Formula & Functional & Eb [eV] \\
\hline
gate stack of 2 nm HfO2 on 1.3 nm SiO2 with isolated Sn dopants in the HfO2 & HSE06 & 0.000 \\